{"compound": "AgCd2AlTe4", "space_group": "I-42m, no. 121", "system": "biaxial ε∥ = -1.5%, (001) plane", "method": "LDA", "mean atomic volume [Å³ per atom]": 30.3}
{"compound": "RbBaHgBi", "space_group": "F-43m, no. 216", "method": "WC", "mean atomic volume [Å³ per atom]": 37.0}
{"compound": "MgPb3SnTe5", "space_group": "R3m", "method": "PET-OMAD-S (machine-learned potential)", "formation energy per atom [eV/atom]": -0.44}
{"compound": "Fe3N2", "space_group": "I4/mmm, no. 139", "system": "-0.75% uniaxial deformation along [100]", "method": "BEEF-vdW", "remark": "not the ground state", "electronic density of states near the Fermi level (within about 0.4 eV) [states/eV per atom]": 1.106, "maximum spin magnetic moment on a single atom [Bohr magnetons]": 2.461, "energy relative to the unstrained structure [meV/atom]": 0.724, "axial stress under uniaxial loading (tensile positive) [GPa]": -1.637}